Simulation summary

r²SCAN predicts that Ga_Al in YMnAlS4 (space group Imma, #74) (1/4 substitution) (remark: not the ground state) has a calculated gap between filled and empty levels of 0.000 eV.
PBEsol predicts that a neutral N vacancy in willemite-II Si3N4 (space group I-43d) (28-atom cell, N-rich) has a formation energy of 5.27 eV.